Simulation summary

Q: What does r2SCAN give for orthorhombic Br4K2NaTl [Cmmm, orthorhombic]?
A: The mean K–neighbor distance (6 nearest neighbors) is 3.238 Å.

Q: What does r2SCAN give for CsKNa3H5 [Cm]?
A: The mean K–neighbor distance (6 nearest neighbors) is 2.712 Å and the mean Na–neighbor distance (6 nearest neighbors) is 2.574 Å.

Q: What does HSE06 give for K2LaYO4 [P2/m]?
A: The mean K–neighbor distance (6 nearest neighbors) is 2.839 Å.